Computed values

[r2SCAN+D3(BJ)] monoclinic I₄NbZn (#12): theoretical density = 5.841 g cm⁻³, average distance from each atom to its closest neighbor = 2.825 Å, length of lattice vector a = 14.87 Å, b = 3.843 Å, c lattice constant = 7.387 Å, interaxial angle β in the conventional cell = 116.3 deg
[HSE06] Cu6SnMoS8 (F-43m): calculated minimum direct band gap = 1.844 eV, reciprocal of the direction-averaged inverse hole effective mass = 0.622 m₀
[rev-vdW-DF2] orthorhombic CoSiZr (#62), under biaxial strain of -1.2% in the (010) plane: calculated energy band gap = 0.0 eV
[r2SCAN] trigonal Al₆CoCu₃ (#156), under uniaxial strain of -1.5% in the [1-100] direction: length of lattice vector a = 4.039 Å, c lattice constant = 9.840 Å, theoretical density = 4.867 g cm⁻³, average distance from each atom to its closest neighbor = 2.411 Å, shortest Co–neighbor distance in the first coordination shell = 2.362 Å, longest center-to-vertex distance in the Co coordination polyhedron = 2.763 Å